Simulation summary

compound, symmetry, case, functional, surface energy per unit area [J/m2]
Zn3AsTe2, P-3m1, (0001) surface, r2SCAN+rVV10, 0.23
Hf22UMgO24N16, Pm, (021) surface, DFT-r2SCAN, 1.19